Simulation summary

According to r2SCAN, S at the Σ9 (111)/(-1-15)[1-10] asymmetric tilt grain boundary in fcc Cu (substituted for Cu, areal solute concentration 3.01 atoms/nm²) (remark: a lower structure may exist) has a smallest distance between an sulfur atom and any copper atom of 2.41 Å, a minimum S–S separation of 2.53 Å, a q_Bader(S solute) of -0.62 e and a segregation-induced normal expansion of the grain boundary, relative to the undecorated boundary of 0.12 Å.

According to r2SCAN, S substituting for Al at the (211) twin boundary in θ-CuAl2 (1.36 at/nm² of solute) (remark: may include another fault beside the boundary) has a smallest distance between an sulfur atom and any copper atom of 2.34 Å, a smallest distance between an sulfur atom and any aluminum atom of 2.37 Å and a segregation-induced normal expansion of the grain boundary, relative to the undecorated boundary of 0.04 Å.